DFT results

Q: What does SOGGA give for Nb-site W in monoclinic CuNbHfSi$_2$ (C2/m) (1-in-6 replacement)?
A: The D(E) averaged from about 0.4 eV below to about 0.4 eV above E$_F$ is 0.312 states/eV per atom.

Q: What does AM05 give for a neutral Cu interstitial in WP2 (C2/m) (36-atom cell) (remark: doubtful: the average over energy may be far from the value at the Fermi level itself, and can even change the other way)?
A: The D(E) averaged from about 0.4 eV below to about 0.4 eV above E$_F$ is 0.298 states/eV per atom.

Task: estimate the DFT (PBEsol) result for Ir-site Ni (next to 12 Ir) in cubic GaIr$_7$ (Fm-3m) (3.57% Ni doping).
Answer: D(E) averaged from about 0.4 eV below to about 0.4 eV above E$_F$ 0.850 states/eV per atom

Q: What does HSE06+D3(BJ) give for monoclinic Sn$_6$Ti$_2$S$_2$AsSe$_{13}$ (Cm)?
A: The D(E) averaged from about 0.4 eV below to about 0.4 eV above E$_F$ is 0.130 states/eV per atom.

Task: estimate the rev-vdW-DF2 result for Ti4Pt2SiGe3 (Amm2).
Answer: D(E) averaged from about 0.4 eV below to about 0.4 eV above E$_F$ 0.686 states/eV per atom

Q: What does vdW-DF give for P-site As (6-fold site) in hexagonal Cr$_6$TiP$_4$ (P-6m2) (25% As doping)?
A: The D(E) averaged from about 0.4 eV below to about 0.4 eV above E$_F$ is 0.974 states/eV per atom, the spin polarization near E$_F$ is 4.42 %, the net spin magnetization integrated over the cell is 0.591 Bohr magnetons and the maximum site-projected spin moment is 0.692 Bohr magnetons.

Task: estimate the DFT (PBEsol) result for Cu-site Fe in cubic CuPd$_7$ (Fm-3m) (1-in-4 replacement) (remark: doubtful).
Answer: D(E) averaged from about 0.4 eV below to about 0.4 eV above E$_F$ 1.331 states/eV per atom and net spin magnetization integrated over the cell 8.934 Bohr magnetons

Q: What does HSE06 hybrid DFT give for ZrNbMo (Imma)?
A: The D(E) averaged from about 0.4 eV below to about 0.4 eV above E$_F$ is 0.908 states/eV per atom, the G$_{VRH}$ is 53.13 GPa, the VRH Young's modulus is 144.9 GPa and the ν$_H$ is 0.363.

Task: estimate the DFT (PBEsol) result for a neutral native Pt interstitial in hexagonal Cu$_2$Pt$_3$La (P6/mmm) (36-atom host supercell).
Answer: D(E) averaged from about 0.4 eV below to about 0.4 eV above E$_F$ 0.486 states/eV per atom

Q: What does r2SCAN+rVV10 give for a neutral Sc vacancy in cubic Fe$_4$TaSc (F-43m) (24-atom host supercell)?
A: The D(E) averaged from about 0.4 eV below to about 0.4 eV above E$_F$ is 0.555 states/eV per atom, the spin polarization near E$_F$ is -5.19 %, the net spin magnetization integrated over the cell is 28.01 Bohr magnetons and the maximum site-projected spin moment is 2.530 Bohr magnetons.

Task: estimate the BLYP result for Ga-site Cu in trigonal Al$_3$Ga$_2$NiSc$_3$ (P31m) (1-in-6 replacement).
Answer: D(E) averaged from about 0.4 eV below to about 0.4 eV above E$_F$ 0.392 states/eV per atom

Q: What does WC give for a neutral Sc vacancy (3-fold site) in rhombohedral Sc$_4$SeS$_2$ (R-3m) (28-atom host supercell)?
A: The D(E) averaged from about 0.4 eV below to about 0.4 eV above E$_F$ is 0.679 states/eV per atom.